First-principles data

Q: What does r2SCAN meta-GGA give for BaNb<sub>2</sub>V<sub>2</sub>O<sub>11</sub> in R-3m?
A: The atomic volume is 15.7 Å^3/atom.

Task: estimate the r2SCAN meta-GGA result for a (010) slab of ZnInAsTe in Pmn2<sub>1</sub>.
Answer: ionization energy 5.20 eV